Relaxed structures from a DFT study of N on O's site near the interface of Al2O3 on GaN(0001)

They can include metastable forms and reference structures, such as a clean host or a free molecule. Learned potentials proposed many of the starting structures, and made any amorphous part.

A periodic cell (Al52Ga75H4N76O78, charge +1), relaxed in r2SCAN:
285
Lattice="11.4785 0 0 -0.4415 11.47 0 -0.3313 -0.3754 23.6772" pbc="T T T"
N 7.85 5.497 0.03
N 0.786 10.083 0.035
N 8.731 2.457 0.108
N 2.514 4 0.098
N 10.943 4.79 0.132
N 6.957 8.548 0.147
N 6.535 0.169 0.228
N 0.331 1.685 0.187
N 4.747 6.261 0.158
N 1.679 7.057 0.248
N 3.901 9.358 0.192
N 10.037 7.827 0.282
N 9.146 10.881 0.282
Ga 5.156 1.479 0.678
Ga 2.154 2.185 0.709
Ga 7.348 3.736 0.672
Ga 2.539 10.618 0.748
Ga 8.296 0.73 0.847
Ga 10.468 3.006 0.764
Ga 4.306 4.466 0.751
Ga 1.216 5.242 0.808
Ga 9.564 6.003 0.804
Ga 6.549 6.747 0.772
Ga 3.477 7.564 0.815
Ga 0.336 8.351 0.828
Ga 5.667 9.825 0.825
Ga 10.959 11.334 0.791
Ga 8.679 9.077 0.883
N 5.189 1.441 2.665
N 2.116 2.198 2.675
N 10.505 2.97 2.714
N 7.397 3.728 2.671
N 4.311 4.488 2.712
N 1.229 5.262 2.747
N 6.531 6.784 2.729
N 2.543 10.617 2.709
N 10.957 11.373 2.732
N 8.29 0.691 2.773
N 9.611 6.013 2.75
N 3.44 7.557 2.752
N 0.356 8.328 2.763
N 8.725 9.087 2.804
N 5.651 9.852 2.759
Ga 3.435 0.932 3.339
Ga 5.643 3.214 3.331
Ga 6.512 0.182 3.362
Ga 0.356 1.696 3.351
Ga 8.73 2.485 3.361
Ga 2.553 3.974 3.356
Ga 10.943 4.747 3.38
Ga 7.841 5.496 3.358
Ga 4.765 6.269 3.356
Ga 1.676 7.043 3.39
Ga 10.061 7.8 3.383
Ga 6.959 8.565 3.399
Ga 3.872 9.351 3.366
Ga 0.798 10.11 3.395
Ga 9.184 10.882 3.386
N 6.528 0.175 5.312
N 3.433 0.931 5.299
N 0.359 1.694 5.309
N 8.752 2.47 5.318
N 5.654 3.222 5.296
N 2.554 3.981 5.317
N 10.951 4.747 5.333
N 7.858 5.512 5.311
N 4.77 6.285 5.311
N 1.676 7.04 5.34
N 10.072 7.803 5.333
N 6.976 8.582 5.342
N 3.875 9.349 5.319
N 0.796 10.106 5.341
N 9.2 10.878 5.333
Ga 8.304 0.679 5.938
Ga 5.195 1.441 5.934
Ga 7.42 3.733 5.945
Ga 4.326 4.498 5.928
Ga 6.541 6.79 5.942
Ga 3.445 7.561 5.948
Ga 5.642 9.86 5.947
Ga -0.075 -0.081 5.979
Ga 2.116 2.199 5.963
Ga 10.523 2.961 5.967
Ga 1.235 5.255 5.973
Ga 9.621 6.019 5.957
Ga 0.354 8.321 5.971
Ga 8.757 9.091 5.956
Ga 2.559 10.624 5.966
N -0.054 -0.082 7.939
N 8.319 0.667 7.888
N 5.19 1.439 7.883
N 2.117 2.203 7.928
N 10.544 2.953 7.931
N 7.438 3.734 7.902
N 4.334 4.51 7.883
N 1.232 5.253 7.944
N 9.624 6.018 7.913
N 6.561 6.81 7.89
N 3.446 7.561 7.904
N 0.36 8.318 7.924
N 8.781 9.094 7.907
N 5.644 9.865 7.898
N 2.559 10.624 7.922
Ga 6.543 0.19 8.505
Ga 8.77 2.442 8.519
Ga 5.657 3.218 8.479
Ga 2.583 3.98 8.537
Ga 7.86 5.528 8.546
Ga 4.798 6.3 8.495
Ga 1.683 7.05 8.541
Ga 7.001 8.611 8.495
Ga 3.877 9.348 8.54
Ga 3.434 0.934 8.57
Ga 0.377 1.681 8.623
Ga 10.926 4.747 8.567
Ga 10.078 7.792 8.556
Ga 0.808 10.092 8.582
Ga 9.216 10.881 8.553
N 6.542 0.224 10.443
N 5.665 3.216 10.415
N 4.836 6.318 10.441
N 7.022 8.665 10.432
N 3.413 0.939 10.537
N 8.789 2.439 10.46
N 2.617 3.992 10.507
N 7.835 5.534 10.523
N 1.681 7.033 10.511
N 10.077 7.766 10.515
N 3.869 9.341 10.503
N 0.821 10.05 10.545
N 9.251 10.893 10.502
N 0.389 1.667 10.638
N 10.901 4.747 10.55
Ga 7.437 3.703 10.985
Ga 4.412 4.536 11.017
Ga 1.235 5.228 11.014
Ga 5.661 9.919 11.008
Ga 5.197 1.456 11.079
Ga 10.51 2.942 11.149
Ga 6.56 6.891 11.095
Ga 3.48 7.533 11.079
Ga 8.8 9.125 11.075
Ga 8.315 0.662 11.16
Ga 9.57 6.028 11.239
Ga 0.345 8.277 11.169
Ga 2.554 10.614 11.193
Ga -0.04 -0.159 11.252
Ga 2.152 2.246 11.251
H 8.348 0.578 12.698
O 7.398 3.263 12.804
O 5.349 10.094 12.829
O 5.022 1.587 12.949
O 4.806 4.473 12.87
O 1.115 5.208 12.876
N 3.239 7.024 12.905
O 6.648 7.538 12.854
O 9.125 9.01 12.921
O 1.907 2.638 13.106
O 10.44 3.081 13.094
O 9.061 6.167 13.088
O 0.302 8.031 13.108
O -0.222 10.843 13.07
O 2.569 10.901 13.063
Al 5.775 3.095 13.58
Al 1.484 6.805 13.616
Al 8.225 7.704 13.682
Al 5.445 8.623 13.836
Al 4.216 11.178 13.836
Al 8.797 2.948 13.858
Al 0.487 3.815 13.889
O 4.385 7.109 13.933
Al 3.754 5.422 13.983
Al 10.649 9.337 13.974
Al 1.18 11.22 14.274
Al 2.725 2.502 14.685
O 8.681 1.425 14.786
Al 9.476 5.731 14.804
O -0.36 5.067 14.929
O 4.267 9.521 14.926
O 2.319 6.054 15.007
O 6.934 8.673 14.973
O 5.62 0.439 15.11
O 3.895 3.894 15.051
O 8.713 4.17 15.075
O 9.545 7.577 15.115
O 0.46 0.815 15.211
O 3.125 0.828 15.163
O 6.484 2.98 15.224
O 0.743 9.707 15.2
O 9.482 10.295 15.16
Al 10.177 0.554 15.361
O 1.287 3.178 15.468
Al 7.057 1.236 15.66
O 7.099 6.004 15.757
Al 8.042 9.745 15.965
Al 7.313 4.283 16.285
Al 6.726 7.524 16.407
Al 4.546 0.854 16.524
Al 3.991 9.189 16.594
O 7.338 11.176 16.606
Al 0.582 1.98 16.7
Al -0.272 5.024 16.688
Al 2.209 6.484 16.686
Al 4.258 4.028 16.814
O 2.493 8.234 16.807
O 10.313 1.399 16.886
O 9.579 5.81 16.938
Al 0.959 9.245 16.886
Al 9.711 7.59 17.046
O 0.547 6.473 17.133
O 3.776 2.386 17.236
O 8.077 8.404 17.157
O 6.151 1.472 17.271
O 5.236 7.995 17.261
O 10.762 8.98 17.4
O 3.946 10.757 17.448
O 5.839 4.469 17.453
O 3.154 5.257 17.526
O -0.118 3.517 17.568
O 8.449 3.785 17.721
Al 7.156 0.404 18.135
O 1.515 1.405 18.142
Al 9.556 2.47 18.054
O 1.554 9.9 18.483
Al 9.001 5.326 18.675
O 8.483 1.226 18.826
Al 3.237 2.31 18.947
O 9.707 7.261 18.961
Al 5.019 7.663 19.051
Al 10.251 9.319 19.112
Al 1.517 -0.004 19.249
O 5.886 10.787 19.24
Al 5.85 4.614 19.269
O -0.643 11.032 19.321
Al 0.266 3.485 19.441
O 2.086 3.672 19.365
O 10.649 4.969 19.441
Al 2.902 5.309 19.443
O 3.719 8.814 19.385
O 8.664 10.143 19.366
Al 4.068 10.655 19.356
O 4.623 6.012 19.472
O 1.68 6.653 19.501
O 3.384 0.61 19.602
O 10.555 2.191 19.55
Al 9.851 0.508 19.713
O 4.735 3.256 19.688
O 7.513 5.197 19.701
Al 1.922 8.461 19.658
Al -0.207 6.671 19.779
O 6.479 8.089 19.86
Al 7.095 9.683 19.859
O 0.105 8.516 20.057
O 1.566 -0.272 21.152
O 6.709 2.082 21.336
O 0.512 3.65 21.332
O 3.026 5.121 21.333
O 3.963 10.615 21.316
O 9.302 0.621 21.436
O 5.792 4.756 21.504
O 10.769 6.327 21.535
O 2.029 8.664 21.471
O 3.373 2.273 21.585
Al 5.206 2.916 21.57
O 8.946 3.857 21.584
O 7.221 9.739 21.624
Al 3.154 0.452 21.697
Al 7.591 5.125 21.655
O 8.005 6.921 21.704
O 4.825 7.648 21.726
O 10.013 9.259 21.73
Al 0.46 9.594 21.772
Al 8.326 2.129 21.898
Al 2.211 3.631 21.896
Al 10.582 4.537 21.936
Al 6.618 8.061 21.893
Al 4.472 5.894 21.973
Al 3.654 9.004 22.022
Al 9.616 7.524 22.135
Al 8.744 10.465 22.144
H -0.019 1.289 22.843
H 6.236 -0.233 22.884
H 1.344 6.703 22.904
N 5.251 2.861 23.648
N 3.089 0.5 23.662

A periodic cell (Al52Ga75H4N76O78, charge +1), relaxed in r2SCAN:
285
Lattice="11.4785 0 0 -0.4415 11.47 0 -0.3313 -0.3754 23.6772" pbc="T T T"
N 7.856 5.507 0.044
N 0.787 10.1 0.029
N 8.731 2.467 0.104
N 2.519 4.008 0.088
N 10.945 4.801 0.102
N 6.534 0.183 0.229
N 0.33 1.698 0.183
N 4.749 6.273 0.157
N 1.682 7.071 0.241
N 6.961 8.563 0.15
N 3.904 9.377 0.186
N 10.042 7.843 0.278
N 9.148 10.896 0.278
Ga 5.153 1.494 0.666
Ga 2.153 2.199 0.695
Ga 10.468 3.026 0.744
Ga 7.348 3.748 0.664
Ga 4.307 4.48 0.737
Ga 2.538 10.635 0.73
Ga 8.296 0.743 0.838
Ga 1.213 5.252 0.78
Ga 9.573 6.017 0.784
Ga 6.55 6.761 0.761
Ga 3.48 7.582 0.797
Ga 0.338 8.368 0.813
Ga 5.667 9.838 0.815
Ga 10.959 11.348 0.781
Ga 8.683 9.091 0.87
N 5.183 1.449 2.666
N 2.109 2.207 2.671
N 10.5 2.982 2.708
N 7.395 3.737 2.676
N 4.306 4.498 2.709
N 1.224 5.271 2.732
N 9.611 6.024 2.744
N 6.529 6.795 2.728
N 3.436 7.57 2.743
N 2.538 10.63 2.703
N 10.951 11.385 2.732
N 8.285 0.701 2.772
N 0.352 8.34 2.757
N 8.722 9.1 2.801
N 5.648 9.864 2.757
Ga 3.431 0.942 3.336
Ga 0.351 1.707 3.348
Ga 5.64 3.222 3.326
Ga 2.546 3.982 3.346
Ga 4.762 6.279 3.345
Ga 6.508 0.193 3.361
Ga 8.729 2.492 3.361
Ga 10.94 4.755 3.372
Ga 7.841 5.506 3.35
Ga 1.671 7.051 3.375
Ga 10.058 7.81 3.375
Ga 6.956 8.576 3.394
Ga 3.868 9.364 3.356
Ga 0.793 10.122 3.388
Ga 9.179 10.892 3.386
N 6.517 0.188 5.315
N 3.423 0.945 5.299
N 0.348 1.704 5.311
N 8.743 2.474 5.322
N 5.644 3.229 5.294
N 2.54 3.989 5.309
N 10.94 4.753 5.328
N 7.849 5.522 5.308
N 4.759 6.295 5.302
N 1.66 7.048 5.327
N 10.058 7.813 5.328
N 6.964 8.593 5.34
N 3.865 9.365 5.311
N 0.783 10.118 5.335
N 9.184 10.889 5.338
Ga 5.183 1.453 5.949
Ga 7.408 3.744 5.948
Ga 4.311 4.508 5.922
Ga 6.526 6.803 5.945
Ga 3.428 7.576 5.933
Ga 11.387 -0.069 5.986
Ga 8.286 0.688 5.96
Ga 2.103 2.21 5.974
Ga 10.51 2.972 5.979
Ga 1.221 5.265 5.974
Ga 9.611 6.031 5.959
Ga 0.338 8.334 5.969
Ga 8.742 9.1 5.966
Ga 5.63 9.876 5.955
Ga 2.543 10.64 5.968
N -0.074 -0.079 7.94
N 8.293 0.667 7.914
N 5.179 1.448 7.897
N 2.103 2.207 7.935
N 10.529 2.956 7.94
N 7.426 3.737 7.896
N 4.318 4.513 7.868
N 1.219 5.256 7.937
N 9.614 6.022 7.908
N 6.543 6.811 7.891
N 3.427 7.575 7.875
N 0.342 8.327 7.915
N 8.764 9.093 7.914
N 5.63 9.877 7.903
N 2.54 10.639 7.915
Ga 8.753 2.447 8.544
Ga 5.646 3.234 8.502
Ga 4.763 6.307 8.486
Ga 1.67 7.058 8.542
Ga 6.983 8.613 8.52
Ga 3.859 9.356 8.541
Ga 6.514 0.193 8.564
Ga 3.425 0.939 8.6
Ga 0.362 1.677 8.648
Ga 2.576 3.985 8.555
Ga 10.916 4.752 8.59
Ga 7.852 5.526 8.557
Ga 10.068 7.79 8.578
Ga 0.793 10.097 8.597
Ga 9.2 10.878 8.578
N 5.653 3.253 10.419
N 4.782 6.324 10.408
N 6.992 8.654 10.447
N 6.489 0.223 10.513
N 8.768 2.437 10.477
N 2.611 3.997 10.509
N 7.828 5.531 10.51
N 1.668 7.045 10.48
N 10.066 7.759 10.524
N 3.839 9.357 10.472
N 0.804 10.055 10.546
N 9.227 10.879 10.518
N 3.399 0.945 10.556
N 0.37 1.65 10.641
N 10.888 4.752 10.56
Ga 7.42 3.716 11.037
Ga 1.227 5.246 11.026
Ga 4.391 4.561 11.088
Ga 6.511 6.855 11.077
Ga 3.444 7.569 11.128
Ga 8.77 9.108 11.107
Ga 5.618 9.888 11.078
Ga 8.286 0.66 11.182
Ga 5.157 1.52 11.173
Ga 10.501 2.942 11.173
Ga 0.334 8.28 11.196
Ga 2.534 10.622 11.214
Ga -0.068 -0.178 11.309
Ga 2.131 2.255 11.27
Ga 9.548 6.031 11.301
H 8.334 0.551 12.711
O 7.402 3.32 12.849
O 6.506 7.344 12.835
O 4.862 1.944 12.938
O 4.92 4.741 12.877
O 1.195 5.261 12.867
O 9.062 8.915 12.92
O 5.247 9.847 12.874
N 3.486 7.256 12.974
O 1.868 2.649 13.08
O 10.453 3.089 13.075
O 9.002 6.127 13.118
O 0.382 8.019 13.089
O -0.267 10.75 13.091
O 2.547 10.852 13.094
Al 1.678 6.865 13.544
Al 5.73 3.297 13.664
Al 8.081 7.643 13.684
Al 5.144 8.208 13.824
Al 8.818 2.902 13.866
Al 0.509 3.877 13.89
Al 4.154 10.794 13.941
Al 4.034 5.734 14.137
Al 10.578 9.179 14.069
Al 1.116 11.193 14.305
Al 2.79 2.524 14.606
O 8.648 1.338 14.725
O -0.36 5.109 14.904
Al 9.39 5.718 14.889
O 6.933 8.601 14.853
O 5.527 0.389 14.981
O 4.019 3.893 14.981
O 2.417 6.128 14.985
O 4.148 9.325 14.977
O 5.096 6.779 15.076
O 9.679 7.624 15.092
O 0.395 0.817 15.168
O 3.031 0.838 15.206
O 6.543 2.975 15.237
O 8.893 4.005 15.171
O 0.736 9.682 15.242
O 9.436 10.232 15.19
Al 10.125 0.487 15.371
O 1.337 3.195 15.441
Al 7.003 1.16 15.56
O 7.532 5.958 15.608
Al 7.949 9.625 15.921
Al 6.501 7.308 16.135
Al 7.443 4.237 16.272
Al 4.483 0.832 16.463
O 7.268 11.1 16.532
Al 0.583 1.976 16.639
Al -0.226 5.006 16.649
Al 4.34 4.04 16.75
Al 2.276 6.448 16.684
Al 4.001 9.108 16.686
O 10.301 1.382 16.867
O 2.486 8.195 16.915
Al 0.959 9.207 16.918
O 9.666 5.815 16.981
Al 9.629 7.601 17.008
O 7.97 8.269 17.078
O 6.118 1.409 17.175
O 3.816 2.412 17.204
O 0.656 6.354 17.216
O 5.293 8.034 17.349
O 5.922 4.581 17.372
O 10.764 8.917 17.428
O 3.932 10.741 17.424
O 3.232 5.228 17.529
O -0.127 3.498 17.555
O 8.465 3.803 17.778
Al 9.565 2.466 18.029
Al 7.145 0.367 18.054
O 1.521 1.411 18.109
O 1.561 9.907 18.501
Al 9.036 5.356 18.695
O 8.469 1.196 18.763
Al 3.239 2.323 18.885
O 9.701 7.243 19.01
Al 5.063 7.681 19.074
Al 10.246 9.287 19.118
Al 1.506 0.007 19.229
Al 5.883 4.653 19.2
O 5.884 10.798 19.22
Al 4.068 10.672 19.331
O -0.647 11.016 19.315
Al 0.274 3.457 19.416
O 2.097 3.666 19.369
Al 2.933 5.303 19.427
O 3.743 8.829 19.422
O 8.662 10.127 19.361
O 10.543 2.174 19.538
O 10.66 4.94 19.514
O 4.656 6.027 19.499
O 3.391 0.636 19.59
O 4.768 3.295 19.642
O 1.717 6.651 19.553
Al 9.835 0.492 19.674
O 7.521 5.22 19.713
Al 1.943 8.459 19.657
Al -0.173 6.662 19.769
O 6.492 8.105 19.939
Al 7.088 9.705 19.862
O 0.12 8.514 20.067
O 1.568 -0.244 21.145
O 6.704 2.08 21.345
O 0.522 3.606 21.336
O 3.046 5.111 21.332
O 3.976 10.644 21.318
O 9.297 0.631 21.415
Al 5.214 2.944 21.521
O 5.803 4.759 21.543
O 10.802 6.342 21.55
O 2.035 8.691 21.478
O 3.412 2.29 21.583
O 8.939 3.862 21.587
Al 7.593 5.137 21.637
O 7.219 9.772 21.637
Al 3.167 0.474 21.664
O 8.016 6.926 21.731
O 10.019 9.274 21.732
Al 0.465 9.61 21.743
O 4.825 7.66 21.755
Al 8.328 2.136 21.879
Al 2.223 3.627 21.869
Al 10.593 4.542 21.869
Al 6.627 8.077 21.877
Al 4.482 5.904 21.955
Al 3.664 9.027 22.001
Al 9.633 7.532 22.117
Al 8.749 10.482 22.131
H -0.017 1.304 22.838
H 6.235 -0.218 22.884
H 1.34 6.721 22.897
N 3.088 0.517 23.655
N 5.257 2.872 23.661

A periodic cell (Al52Ga75H4N76O78, charge +1), relaxed in r2SCAN:
285
Lattice="11.4785 0 0 -0.4415 11.47 0 -0.3313 -0.3754 23.6772" pbc="T T T"
N 7.864 5.508 0.038
N 0.798 10.102 0.034
N 8.742 2.468 0.109
N 2.529 4.016 0.088
N 10.957 4.798 0.122
N 6.543 0.184 0.233
N 0.34 1.699 0.19
N 4.754 6.275 0.16
N 1.689 7.073 0.249
N 6.967 8.565 0.15
N 3.909 9.378 0.186
N 10.049 7.843 0.29
N 9.158 10.899 0.286
Ga 5.165 1.497 0.672
Ga 2.162 2.204 0.703
Ga 7.358 3.749 0.671
Ga 4.318 4.48 0.748
Ga 2.549 10.638 0.741
Ga 8.304 0.743 0.849
Ga 10.478 3.02 0.763
Ga 1.227 5.255 0.799
Ga 9.579 6.015 0.798
Ga 6.559 6.761 0.767
Ga 3.487 7.583 0.81
Ga 0.347 8.369 0.827
Ga 5.673 9.839 0.823
Ga 10.97 11.348 0.794
Ga 8.688 9.093 0.883
N 5.191 1.452 2.667
N 2.118 2.211 2.675
N 10.508 2.981 2.718
N 7.402 3.738 2.679
N 4.314 4.5 2.715
N 1.233 5.272 2.744
N 6.535 6.796 2.732
N 2.546 10.632 2.708
N 10.96 11.384 2.739
N 8.293 0.701 2.779
N 9.617 6.024 2.752
N 3.443 7.572 2.752
N 0.36 8.34 2.765
N 8.728 9.099 2.808
N 5.655 9.864 2.762
Ga 3.439 0.945 3.34
Ga 5.646 3.224 3.332
Ga 6.514 0.194 3.365
Ga 0.36 1.706 3.355
Ga 8.734 2.493 3.366
Ga 2.555 3.985 3.356
Ga 10.947 4.757 3.38
Ga 7.845 5.509 3.357
Ga 4.768 6.282 3.352
Ga 1.678 7.053 3.386
Ga 10.065 7.811 3.383
Ga 6.961 8.576 3.402
Ga 3.875 9.366 3.365
Ga 0.802 10.122 3.397
Ga 9.186 10.893 3.394
N 6.525 0.185 5.318
N 3.432 0.941 5.303
N 0.357 1.698 5.316
N 8.749 2.472 5.326
N 5.649 3.229 5.301
N 2.55 3.988 5.32
N 10.949 4.752 5.337
N 7.854 5.522 5.317
N 4.764 6.295 5.313
N 1.669 7.047 5.339
N 10.068 7.812 5.336
N 3.873 9.362 5.322
N 0.792 10.112 5.343
N 9.193 10.885 5.345
N 6.972 8.59 5.351
Ga 5.193 1.449 5.947
Ga 7.417 3.74 5.947
Ga 4.32 4.507 5.926
Ga 6.533 6.8 5.948
Ga 3.435 7.575 5.941
Ga -0.08 -0.078 5.989
Ga 8.295 0.683 5.957
Ga 2.113 2.205 5.972
Ga 10.519 2.966 5.974
Ga 1.231 5.262 5.978
Ga 9.62 6.029 5.96
Ga 0.348 8.329 5.977
Ga 8.752 9.095 5.969
Ga 5.64 9.874 5.958
Ga 2.551 10.636 5.971
N -0.064 -0.093 7.948
N 8.301 0.662 7.912
N 5.186 1.447 7.898
N 2.112 2.202 7.937
N 10.536 2.95 7.937
N 7.431 3.736 7.897
N 4.327 4.517 7.885
N 9.619 6.021 7.912
N 6.545 6.81 7.909
N 3.43 7.577 7.896
N 0.349 8.32 7.931
N 8.773 9.089 7.922
N 5.64 9.877 7.91
N 2.542 10.634 7.923
N 1.228 5.256 7.951
Ga 8.756 2.442 8.527
Ga 5.654 3.229 8.495
Ga 2.58 3.978 8.546
Ga 7.859 5.522 8.55
Ga 4.764 6.315 8.482
Ga 6.99 8.617 8.517
Ga 3.868 9.368 8.538
Ga 6.523 0.196 8.559
Ga 3.434 0.933 8.589
Ga 0.367 1.669 8.628
Ga 10.917 4.747 8.574
Ga 1.671 7.055 8.551
Ga 10.073 7.788 8.582
Ga 0.8 10.086 8.61
Ga 9.206 10.877 8.574
N 5.664 3.244 10.418
N 4.797 6.323 10.443
N 6.5 0.227 10.512
N 8.768 2.433 10.463
N 2.623 3.981 10.512
N 7.838 5.521 10.51
N 1.674 7.03 10.521
N 10.076 7.749 10.537
N 7.004 8.649 10.45
N 3.852 9.371 10.48
N 9.233 10.879 10.521
N 3.414 0.932 10.552
N 0.374 1.636 10.629
N 10.893 4.74 10.551
N 0.815 10.023 10.577
Ga 7.432 3.705 11.021
Ga 1.239 5.221 11.006
Ga 10.499 2.923 11.126
Ga 4.404 4.538 11.073
Ga 6.548 6.854 11.075
Ga 3.428 7.597 11.092
Ga 8.784 9.107 11.097
Ga 5.641 9.892 11.066
Ga 8.298 0.657 11.175
Ga 5.168 1.511 11.168
Ga 2.142 2.224 11.226
Ga 0.336 8.248 11.246
Ga 2.547 10.622 11.214
Ga 9.556 6.014 11.279
Ga -0.498 11.277 11.295
H 8.344 0.603 12.708
O 7.418 3.333 12.848
O 1.123 5.06 12.839
O 6.615 7.315 12.845
O 4.86 1.956 12.942
O 4.936 4.732 12.865
N 3.92 7.252 12.859
O 9.082 8.958 12.924
O 5.368 9.889 12.882
O 1.871 2.51 13.067
O 10.437 2.998 13.065
O 9.065 6.118 13.132
O -0.229 10.731 13.088
O 2.594 10.835 13.111
O 0.246 7.886 13.158
Al 5.753 3.298 13.647
Al 8.175 7.654 13.684
Al 0.511 3.629 13.792
Al 5.323 8.25 13.843
Al 8.806 2.875 13.869
Al 0.843 6.407 13.94
Al 4.216 10.78 13.919
Al 4.053 5.765 14.081
Al 10.584 9.227 14.067
Al 1.145 11.199 14.305
Al 2.828 2.514 14.585
O 8.641 1.327 14.754
O -0.288 5.239 14.815
O 2.413 6.267 14.791
Al 9.346 5.717 14.926
O 6.964 8.573 14.865
O 5.516 0.406 14.99
O 4.001 3.913 14.968
O 4.236 9.313 14.957
O 0.394 0.826 15.149
O 5.107 6.745 15.118
O 9.661 7.62 15.098
O 3.015 0.852 15.239
O 6.573 2.981 15.224
O 8.978 3.984 15.178
O 0.731 9.689 15.238
O 9.438 10.236 15.212
Al 10.131 0.491 15.381
O 1.321 3.203 15.385
Al 7.001 1.147 15.569
O 7.555 5.92 15.633
Al 7.959 9.613 15.947
Al 6.517 7.273 16.161
Al 7.459 4.207 16.285
Al 4.481 0.849 16.472
Al 2.387 6.526 16.549
O 7.25 11.077 16.545
Al 0.606 1.975 16.633
Al -0.158 5.034 16.623
Al 4.355 4.062 16.73
Al 4.064 9.145 16.672
O 10.322 1.404 16.863
O 9.73 5.807 16.945
O 0.724 6.462 16.946
O 2.554 8.247 16.872
Al 0.98 9.186 16.902
Al 9.649 7.599 17.029
O 7.983 8.243 17.086
O 6.135 1.424 17.178
O 3.831 2.438 17.203
O 5.939 4.572 17.375
O 3.233 5.272 17.448
O 5.328 8.053 17.356
O 10.777 8.922 17.427
O 3.959 10.759 17.428
O -0.061 3.529 17.516
O 8.495 3.813 17.769
Al 9.571 2.465 18.028
Al 7.147 0.37 18.064
O 1.534 1.411 18.094
O 1.56 9.899 18.491
Al 9.062 5.358 18.69
O 8.485 1.198 18.755
Al 3.284 2.344 18.901
O 9.711 7.222 18.979
Al 5.071 7.692 19.077
Al 10.273 9.327 19.11
Al 1.532 0.015 19.219
Al 5.894 4.656 19.216
O 5.897 10.802 19.235
O 2.123 3.692 19.324
O 8.678 10.133 19.348
Al 4.08 10.675 19.347
O -0.631 11.044 19.306
Al 0.302 3.478 19.4
Al 2.925 5.335 19.389
O 4.65 6.029 19.45
O 3.744 8.832 19.415
O 10.562 2.199 19.516
O 10.704 4.964 19.456
O 1.678 6.662 19.474
O 3.403 0.641 19.576
O 4.793 3.286 19.643
Al 9.851 0.511 19.68
O 7.543 5.218 19.706
Al 1.94 8.467 19.651
Al -0.191 6.676 19.808
O 6.502 8.109 19.939
Al 7.107 9.706 19.867
O 0.11 8.521 20.071
O 1.582 -0.249 21.138
O 6.727 2.097 21.337
O 0.541 3.633 21.315
O 3.042 5.139 21.306
O 3.972 10.644 21.315
O 9.315 0.638 21.413
Al 5.232 2.946 21.541
O 5.807 4.776 21.518
O 2.037 8.677 21.469
O 3.412 2.302 21.567
O 8.963 3.866 21.583
Al 7.607 5.142 21.646
O 10.786 6.332 21.553
O 7.236 9.775 21.637
Al 3.169 0.48 21.681
O 8.023 6.933 21.727
O 4.828 7.66 21.742
O 10.026 9.278 21.74
Al 0.474 9.614 21.761
Al 8.343 2.143 21.895
Al 2.237 3.65 21.879
Al 10.609 4.532 21.913
Al 6.633 8.082 21.886
Al 4.48 5.908 21.969
Al 3.665 9.024 22.007
Al 9.633 7.539 22.14
Al 8.761 10.489 22.145
H -0.01 1.302 22.845
H 6.249 -0.218 22.888
H 1.352 6.722 22.906
N 3.097 0.523 23.656
N 5.266 2.876 23.652
